Calculated properties

Sc3Zn2In (P4/mmm), (110)-oriented surface, 11.7 Å film by HSEsol => calculated band gap 0.00 eV
spinel manganese(IV) oxide, (001)-oriented surface, 8.0 Å film by PET-OMat-S (machine-learned potential) (remark: not the ground state) => surface energy 1.02 J/m²
Ba2OsH6 (Fm-3m), (111)-oriented surface, 18.4 Å film by GGA-PBEsol => electron affinity 0.94 eV
K2MgGeS4 (I-42m), (100)-oriented surface, 7.6 Å film by HSE => mean distance to the nearest neighbour 2.500 Å, distance between the film's outermost nuclei 6.450 Å, shortest distance between two atoms 2.217 Å
Cu4Al3 (R3) by PET-MAD-S 1.6 (machine-learned potential) => elastic constant C44 25.88 GPa, highest zone-centre vibration of the computed cell 356.4 cm⁻¹, Poisson's ratio (Hill average) 0.379, longitudinal speed of sound in a polycrystal 5.025 km/s, transverse speed of sound in a polycrystal 2.219 km/s, elastic Debye temperature 318.2 K
lithium ozonide (LiO3) (Imm2), (010)-oriented surface, 12.4 Å film by HISS => work function 7.09 eV
Bi3AsSe2 (C2/c), neutral V_Bi (site 2 of 2), 36-atom cell by LDA => density of states within about 0.4 eV of the Fermi level 0.433 states/eV per atom
Co2Ag3Cu (P3m1) by r²SCAN => density of states within about 0.2 eV of the Fermi level 0.432 states/eV per atom, spin polarisation near the Fermi level -36.95 %, shear modulus (Hill average) 43.38 GPa, Young's modulus (Hill average) 117.3 GPa, elastic constant C11 221.8 GPa, elastic constant C12 125.7 GPa
NaScP2S6 (Fdd2), Hf_Sc, 1 in 4 by r²SCAN => substitution energy 1.93 eV
wurtzite-stannite Ag2ZnGeS4 by r²SCAN => electron effective mass 0.19 electron masses
ordered Sn1.5Si1.5N4 (C2), Al_Si (site 2 of 2), 1 in 6 by HSE (remark: doubtful: it includes the strain energy of another functional's geometry) => substitution energy 0.88 eV
TiVSi4 (C2/m) by GAM => density of states within about 0.4 eV of the Fermi level 0.496 states/eV per atom
ScZrTiAl (P4/nmm), neutral Zr_Ti, 32-atom cell, from the pure elements by OFR2 (remark: doubtful: it includes the strain energy of another functional's geometry) => formation energy -0.07 eV
Ta3Mo2Fe (P4/mmm), (110)-oriented surface, 8.9 Å film by LDA => density of states within about 0.2 eV of the Fermi level 0.886 states/eV per atom, spin polarisation near the Fermi level 1.57 %, largest spin moment on one atom 1.160 μB
willemite (zinc orthosilicate), Sb_Zn (site 2 of 2), 1 in 12 by r²SCAN => lattice constant a 14.12 Å, lattice constant c 9.355 Å, mean distance from the doped site to its 4 nearest neighbours 2.235 Å, change in volume per atom 1.159 %
RuRh2Pt (I4/mmm), (100)-oriented surface, 5.7 Å film by optB86b-vdW => density of states within about 0.2 eV of the Fermi level 1.404 states/eV per atom
hexagonal magnesium boronitride, As_N (5-fold site), 1 in 24 by DD-PBE0 => calculated widest gap near the Fermi level 1.931 eV, calculated gap between filled and empty levels 1.931 eV
Sc4Au3In (R-3m), (11-20)-oriented surface, 9.6 Å film by HSE => calculated band gap 0.00 eV
MgCdGe2P4 (I-4), Zn_Cd, 1 in 5 by HISS => calculated widest gap near the Fermi level 2.387 eV, calculated gap between filled and empty levels 2.387 eV
Ti2Co3Ni4Al5 (P4mm), Ir_Co (site 2 of 3), 16.7% Ir by TASK => density of states within about 0.4 eV of the Fermi level 0.581 states/eV per atom
Co2CuAl3 (P4/mmm) by MACE-MPA-0 (machine-learned potential) => volume 12.0 Å³ per atom
Ir6Zn5Ge (Cmmm) by LDA => density of states within about 0.4 eV of the Fermi level 0.509 states/eV per atom
PdAgS4 (P2/c), (010)-oriented surface, 3.9 Å film by vdW-DF-cx => work function 5.23 eV
Sc2CoAl4Ge2 (I4/mmm), (100)-oriented surface, 6.0 Å film by r²SCAN => work function 4.35 eV